Q: What does rev-vdW-DF2 give for Ga8Te5Se3 in Pm (Pm order with 53% unlike pairs)?
A: The formation energy is -0.40 eV/atom.

Task: estimate the rSCAN result for tetragonal CoGaGe in P4/nmm, no. 129 (remark: doubtful: it includes the strain energy of another functional's geometry).
Answer: formation energy -0.16 eV/atom

Task: estimate the RPA@r2SCAN result for hexagonal CuK$_{2}$ in P6/mmm, no. 191.
Answer: formation energy 0.45 eV/atom

Q: What does RPA@r2SCAN give for InScSe2 in P4/mmm?
A: The formation energy is -1.06 eV/atom.

Q: What does r2SCAN give for orthorhombic Ge$_{2}$LaPt in Cmcm, no. 63 (remark: doubtful: it includes the strain energy of another functional's geometry)?
A: The formation energy is -1.01 eV/atom.

Q: What does r2SCAN give for Au3NiIn2 in P3m1 (remark: doubtful: it includes the strain energy of another functional's geometry)?
A: The formation energy is 0.02 eV/atom.

Task: estimate the SCAN result for cubic Co$_{2}$W in Fd-3m, no. 227 (remark: doubtful: it includes the strain energy of another functional's geometry).
Answer: formation energy 0.11 eV/atom

Q: What does HSE06 give for tetragonal IrMnRuTi in P4$_{2}$/mmc, no. 131?
A: The formation energy is -0.71 eV/atom.